Simulation summary

At the r2SCAN+rVV10 + harmonic transition-state theory on rescaled r2SCAN geometries and vibrations level, Cl$_\text{i}$ migration in ScAl [Pm-3m] (remark: not checked against measurements; most of the impurity would be trapped at vacancies, so a measured diffusivity would be lower) shows a log10 of the diffusivity in m²/s (100 °C) of -25.7, a log10 of the diffusivity in m²/s (400 °C) of -17.0, a log10 of the diffusivity in m²/s (800 °C) of -13.0, an activation energy of diffusion (Arrhenius slope at 400 °C) of 1.45 eV and a log10 of the diffusion prefactor D0 in m²/s (400 °C) of -6.2.
At the r2SCAN + harmonic transition-state theory level, H migration by the interstitial mechanism in MoC [P-6m2] (no tunneling, in the fastest direction, along [001]) (remark: not checked against measurements; the barrier along one axis is at rougher settings; one hop wasn't confirmed by a DFT saddle, so a barrier may be higher) shows a log10 of the diffusivity in m²/s (100 °C) of -11.6, a log10 of the diffusivity in m²/s (400 °C) of -9.0, a log10 of the diffusivity in m²/s (800 °C) of -7.7, an activation energy of diffusion (Arrhenius slope at 400 °C) of 0.44 eV and a log10 of the diffusion prefactor D0 in m²/s (400 °C) of -5.7.
According to RPBE + harmonic transition-state theory on rescaled r2SCAN geometries and vibrations, an extra N atom in amorphous Ru50Ta50 (mean over cells, no tunneling) (remark: not checked against measurements; for H in metallic glasses such barriers are mostly above the measured ones; a learned potential made the glass; may be off by several orders of magnitude) has a log10 of the diffusivity in m²/s (25 °C) of -34.3, a log10 of the diffusivity in m²/s (100 °C) of -28.7 and a log10 of the diffusivity in m²/s (400 °C) of -18.8.
At the PBEsol + harmonic transition-state theory on rescaled r2SCAN geometries and vibrations level, C$_\text{i}$ migration in RuSi [Pm-3m] (remark: not checked against measurements; most of the impurity would be trapped at vacancies, so a measured diffusivity would be lower) shows a log10 of the diffusivity in m²/s (100 °C) of -27.1, a log10 of the diffusivity in m²/s (400 °C) of -17.8, a log10 of the diffusivity in m²/s (800 °C) of -13.4, an activation energy of diffusion (Arrhenius slope at 400 °C) of 1.56 eV and a log10 of the diffusion prefactor D0 in m²/s (400 °C) of -6.1.
At the r2SCAN + harmonic transition-state theory level, H$_\text{i}$ migration in Pd$_{2}$Si [P-62m] (no tunneling, in the fastest direction, within the (001) plane) (remark: not checked against measurements) shows a log10 of the diffusivity in m²/s (100 °C) of -9.4, a log10 of the diffusivity in m²/s (400 °C) of -8.3, a log10 of the diffusivity in m²/s (800 °C) of -7.8, an activation energy of diffusion (Arrhenius slope at 400 °C) of 0.17 eV and a log10 of the diffusion prefactor D0 in m²/s (400 °C) of -7.0.
At the PBEsol + harmonic transition-state theory on rescaled r2SCAN geometries and vibrations level, B$_\text{i}$ migration in NiSi [Pnma] (in the fastest direction, along [100]) (remark: not checked against measurements; a lower path may have been missed; most of the impurity would be trapped at vacancies, so a measured diffusivity would be lower) shows a log10 of the diffusivity in m²/s (100 °C) of -20.0, a log10 of the diffusivity in m²/s (400 °C) of -13.8, a log10 of the diffusivity in m²/s (800 °C) of -10.9, an activation energy of diffusion (Arrhenius slope at 400 °C) of 1.03 eV and a log10 of the diffusion prefactor D0 in m²/s (400 °C) of -6.1.
At the PBEsol + harmonic transition-state theory on rescaled r2SCAN geometries and vibrations level, S$_\text{i}$ migration in Rh [Fm-3m] (remark: not checked against measurements; the small cell strains the saddle, raising its energy; most of the impurity would be trapped at vacancies, so a measured diffusivity would be lower) shows a log10 of the diffusivity in m²/s (100 °C) of -33.0, a log10 of the diffusivity in m²/s (400 °C) of -21.1, a log10 of the diffusivity in m²/s (800 °C) of -15.5, an activation energy of diffusion (Arrhenius slope at 400 °C) of 1.99 eV and a log10 of the diffusion prefactor D0 in m²/s (400 °C) of -6.2.
According to r2SCAN + harmonic transition-state theory, F$_\text{i}$ migration in NiAl [Pm-3m] (remark: not checked against measurements; most of the impurity would be trapped at vacancies, so a measured diffusivity would be lower) has a log10 of the diffusivity in m²/s (100 °C) of -11.8, a log10 of the diffusivity in m²/s (400 °C) of -9.7, a log10 of the diffusivity in m²/s (800 °C) of -8.8, an activation energy of diffusion (Arrhenius slope at 400 °C) of 0.35 eV and a log10 of the diffusion prefactor D0 in m²/s (400 °C) of -7.1.
According to r2SCAN + harmonic transition-state theory, Cl$_\text{i}$ migration in Ru [P6$_{3}$/mmc] (in the fastest direction, nearly isotropic) (remark: not checked against measurements; the small cell strains the interstitial, raising its energy; the small cell strains the saddle, raising its energy; most of the impurity would be trapped at vacancies, so a measured diffusivity would be lower) has a log10 of the diffusivity in m²/s (100 °C) of -18.3, a log10 of the diffusivity in m²/s (400 °C) of -13.0, a log10 of the diffusivity in m²/s (800 °C) of -10.6, an activation energy of diffusion (Arrhenius slope at 400 °C) of 0.87 eV and a log10 of the diffusion prefactor D0 in m²/s (400 °C) of -6.5.
At the PBEsol + harmonic transition-state theory on rescaled r2SCAN geometries and vibrations level, O$_\text{i}$ migration in TiSi [Pnma] (in the slowest direction, along [001]) (remark: not checked against measurements; most of the impurity would be trapped at vacancies, so a measured diffusivity would be lower) shows a log10 of the diffusivity in m²/s (100 °C) of -25.0, a log10 of the diffusivity in m²/s (400 °C) of -16.7, a log10 of the diffusivity in m²/s (800 °C) of -12.9, an activation energy of diffusion (Arrhenius slope at 400 °C) of 1.37 eV and a log10 of the diffusion prefactor D0 in m²/s (400 °C) of -6.4.
At the RPBE + harmonic transition-state theory on rescaled r2SCAN geometries and vibrations level, N migration by the interstitial mechanism in TiAl3 [I4/mmm] (in the slowest direction, along [001]) (remark: not checked against measurements) shows a log10 of the diffusivity in m²/s (100 °C) of -27.1, a log10 of the diffusivity in m²/s (400 °C) of -17.2, a log10 of the diffusivity in m²/s (800 °C) of -12.6, an activation energy of diffusion (Arrhenius slope at 400 °C) of 1.64 eV and a log10 of the diffusion prefactor D0 in m²/s (400 °C) of -4.9.
According to RPBE + harmonic transition-state theory on rescaled r2SCAN geometries and vibrations, an extra N atom in amorphous Ta2N (mean over cells, no tunneling) (remark: not checked against measurements; exchange with the host's own atoms wasn't searched, and may be easier; for H in metallic glasses such barriers are mostly above the measured ones; a learned potential made the glass; may be off by several orders of magnitude) has a log10 of the diffusivity in m²/s (25 °C) of -38.0, a log10 of the diffusivity in m²/s (100 °C) of -31.7 and a log10 of the diffusivity in m²/s (400 °C) of -20.4.
At the r2SCAN + harmonic transition-state theory level, an extra F atom in amorphous Ti35Al15N50 (mean over cells, no tunneling) (remark: not checked against measurements; the glass itself settled at a saddle, which makes this unsure; a most stable site has a host atom moved to another place, and a lower one may have been missed; for H in metallic glasses such barriers are mostly above the measured ones; a learned potential made the glass; may be off by several orders of magnitude) shows a log10 of the diffusivity in m²/s (25 °C) of -53.4, a log10 of the diffusivity in m²/s (100 °C) of -44.0 and a log10 of the diffusivity in m²/s (400 °C) of -27.4.
According to RPBE + harmonic transition-state theory on rescaled r2SCAN geometries and vibrations, P$_\text{i}$ migration in CuAl$_{2}$ [I4/mcm] (in the fastest direction, along [001]) (remark: not checked against measurements; most of the impurity would be trapped at vacancies, so a measured diffusivity would be lower) has a log10 of the diffusivity in m²/s (100 °C) of -11.4, a log10 of the diffusivity in m²/s (400 °C) of -9.3, a log10 of the diffusivity in m²/s (800 °C) of -8.4, an activation energy of diffusion (Arrhenius slope at 400 °C) of 0.34 eV and a log10 of the diffusion prefactor D0 in m²/s (400 °C) of -6.8.
According to PBEsol + harmonic transition-state theory on rescaled r2SCAN geometries and vibrations, F$_\text{i}$ migration in TaN [P-62m] (on the way F takes a site of N and pushes that atom out, in the slowest direction, within the (001) plane) (remark: not checked against measurements; a lower path may have been missed) has a log10 of the diffusivity in m²/s (100 °C) of -65.7, a log10 of the diffusivity in m²/s (400 °C) of -39.2, a log10 of the diffusivity in m²/s (800 °C) of -26.9, an activation energy of diffusion (Arrhenius slope at 400 °C) of 4.41 eV and a log10 of the diffusion prefactor D0 in m²/s (400 °C) of -6.2.
According to r2SCAN + harmonic transition-state theory, Cl migration by the interstitial mechanism in RhAl [Pm-3m] (remark: not checked against measurements; the small cell strains the interstitial, raising its energy; the small cell strains the saddle, raising its energy; most of the impurity would be trapped at vacancies, so a measured diffusivity would be lower) has a log10 of the diffusivity in m²/s (100 °C) of -12.3, a log10 of the diffusivity in m²/s (400 °C) of -9.9, a log10 of the diffusivity in m²/s (800 °C) of -8.8, an activation energy of diffusion (Arrhenius slope at 400 °C) of 0.40 eV and a log10 of the diffusion prefactor D0 in m²/s (400 °C) of -6.9.
According to r2SCAN+rVV10 + harmonic transition-state theory on rescaled r2SCAN geometries and vibrations, F$_\text{i}$ migration in Ta$_{2}$N [P-31m] (in the fastest direction, within the (001) plane) (remark: not checked against measurements; most of the impurity would be trapped at vacancies, so a measured diffusivity would be lower; reaching this path from the most stable site may cost more) has a log10 of the diffusivity in m²/s (100 °C) of -19.2, a log10 of the diffusivity in m²/s (400 °C) of -13.5, a log10 of the diffusivity in m²/s (800 °C) of -10.9, an activation energy of diffusion (Arrhenius slope at 400 °C) of 0.95 eV and a log10 of the diffusion prefactor D0 in m²/s (400 °C) of -6.4.
At the RPBE + harmonic transition-state theory on rescaled r2SCAN geometries and vibrations level, F$_\text{i}$ migration in TiAlN$_{2}$ [I4$_{1}$/amd] (at rest F takes a site of N and pushes that atom out, in the fastest direction, along [001]) (remark: not checked against measurements; most of the impurity would be trapped at vacancies, so a measured diffusivity would be lower; reaching this path from the most stable site may cost more) shows a log10 of the diffusivity in m²/s (100 °C) of -21.5, a log10 of the diffusivity in m²/s (400 °C) of -15.2, a log10 of the diffusivity in m²/s (800 °C) of -12.1, an activation energy of diffusion (Arrhenius slope at 400 °C) of 1.05 eV and a log10 of the diffusion prefactor D0 in m²/s (400 °C) of -7.4.
According to r2SCAN+rVV10 + harmonic transition-state theory on rescaled r2SCAN geometries and vibrations, B$_\text{i}$ migration in Ni$_{3}$Si [Pm-3m] (remark: not checked against measurements; most of the impurity would be trapped at vacancies, so a measured diffusivity would be lower) has a log10 of the diffusivity in m²/s (100 °C) of -25.6, a log10 of the diffusivity in m²/s (400 °C) of -16.5, a log10 of the diffusivity in m²/s (800 °C) of -12.3, an activation energy of diffusion (Arrhenius slope at 400 °C) of 1.51 eV and a log10 of the diffusion prefactor D0 in m²/s (400 °C) of -5.3.
At the r2SCAN + harmonic transition-state theory level, Cl$_\text{i}$ migration in CoAl [Pm-3m] (remark: not checked against measurements; run without spin, though r2SCAN would give the crystal moments; the small cell strains the interstitial, raising its energy; the small cell strains the saddle, raising its energy; most of the impurity would be trapped at vacancies, so a measured diffusivity would be lower) shows a log10 of the diffusivity in m²/s (100 °C) of -11.1, a log10 of the diffusivity in m²/s (400 °C) of -9.2, a log10 of the diffusivity in m²/s (800 °C) of -8.4, an activation energy of diffusion (Arrhenius slope at 400 °C) of 0.30 eV and a log10 of the diffusion prefactor D0 in m²/s (400 °C) of -7.0.
According to r2SCAN+rVV10 + harmonic transition-state theory on rescaled r2SCAN geometries and vibrations, F migration by the interstitial mechanism in Ti [P63/mmc] (in the slowest direction, nearly isotropic) (remark: not checked against measurements) has a log10 of the diffusivity in m²/s (100 °C) of -27.4, a log10 of the diffusivity in m²/s (400 °C) of -17.9, a log10 of the diffusivity in m²/s (800 °C) of -13.5, an activation energy of diffusion (Arrhenius slope at 400 °C) of 1.59 eV and a log10 of the diffusion prefactor D0 in m²/s (400 °C) of -6.1.
At the r2SCAN + harmonic transition-state theory level, H migration by the interstitial mechanism in W2C [P-31m] (no tunneling, in the slowest direction, along [001]) (remark: not checked against measurements; most of the impurity would be trapped at vacancies, so a measured diffusivity would be lower; reaching this path from the most stable site may cost more) shows a log10 of the diffusivity in m²/s (100 °C) of -20.4, a log10 of the diffusivity in m²/s (400 °C) of -14.2, a log10 of the diffusivity in m²/s (800 °C) of -11.4, an activation energy of diffusion (Arrhenius slope at 400 °C) of 1.01 eV and a log10 of the diffusion prefactor D0 in m²/s (400 °C) of -6.6.
According to r2SCAN+rVV10 + harmonic transition-state theory on rescaled r2SCAN geometries and vibrations, H$_\text{i}$ migration in TiN [Fm-3m] (no tunneling) (remark: not checked against measurements) has a log10 of the diffusivity in m²/s (100 °C) of -11.8, a log10 of the diffusivity in m²/s (400 °C) of -9.3, a log10 of the diffusivity in m²/s (800 °C) of -8.2, an activation energy of diffusion (Arrhenius slope at 400 °C) of 0.41 eV and a log10 of the diffusion prefactor D0 in m²/s (400 °C) of -6.3.
According to PBEsol + harmonic transition-state theory on rescaled r2SCAN geometries and vibrations, S migration by the interstitial mechanism in Cu [Fm-3m] (remark: not checked against measurements; the small cell strains the saddle, raising its energy; most of the impurity would be trapped at vacancies, so a measured diffusivity would be lower) has a log10 of the diffusivity in m²/s (100 °C) of -14.7, a log10 of the diffusivity in m²/s (400 °C) of -10.8, a log10 of the diffusivity in m²/s (800 °C) of -9.1, an activation energy of diffusion (Arrhenius slope at 400 °C) of 0.63 eV and a log10 of the diffusion prefactor D0 in m²/s (400 °C) of -6.1.